Calculated properties

Task: estimate the DFT-r2SCAN result for Ge2 N1 Ti2 Y2 (I4/mmm).
Answer: σ_abs/V for a small spherical nanoparticle in water at λ = 400–700 nm 16 μm²/μm³ and σ_abs/V for a small spherical nanoparticle in water at λ = 700–1350 nm 5.6 μm²/μm³

Task: estimate the r²SCAN+rVV10 result for Bi1 Sb1 Sr1 (Cmcm).
Answer: σ_abs/V for a small spherical nanoparticle in water at λ = 400–700 nm 24 μm²/μm³ and σ_abs/V for a small spherical nanoparticle in water at λ = 700–1350 nm 4.8 μm²/μm³

Task: estimate the DFT-r2SCAN result for Er3 Ga2 Ni6 (Im3̄m).
Answer: σ_abs/V for a small spherical nanoparticle in water at λ = 400–700 nm 18 μm²/μm³ and σ_abs/V for a small spherical nanoparticle in water at λ = 700–1350 nm 4.3 μm²/μm³

Task: estimate the DFT-r2SCAN result for Hf5Ti5Si6 (Amm2).
Answer: σ_abs/V for a small spherical nanoparticle in water at λ = 400–700 nm 13 μm²/μm³ and σ_abs/V for a small spherical nanoparticle in water at λ = 700–1350 nm 4.5 μm²/μm³

Q: What does DFT-r2SCAN give for C1 O1 Sn2 Ti4 (P3̄m1)?
A: The σ_abs/V for a small spherical nanoparticle in water at λ = 400–700 nm is 16 μm²/μm³ and the σ_abs/V for a small spherical nanoparticle in water at λ = 700–1350 nm is 5.7 μm²/μm³.

Task: estimate the DFT-r2SCAN result for Gd2B5 (P21/c).
Answer: σ_abs/V for a small spherical nanoparticle in water at λ = 400–700 nm 17 μm²/μm³ and σ_abs/V for a small spherical nanoparticle in water at λ = 700–1350 nm 6.6 μm²/μm³

Q: What does DFT-r2SCAN give for Mo5 Sb1 Ta6 (Immm)?
A: The σ_abs/V for a small spherical nanoparticle in water at λ = 400–700 nm is 9.2 μm²/μm³ and the σ_abs/V for a small spherical nanoparticle in water at λ = 700–1350 nm is 3.2 μm²/μm³.

Task: estimate the DFT-r2SCAN result for Sr3Pd2Au3 (Cmcm).
Answer: σ_abs/V for a small spherical nanoparticle in water at λ = 400–700 nm 25 μm²/μm³ and σ_abs/V for a small spherical nanoparticle in water at λ = 700–1350 nm 9.6 μm²/μm³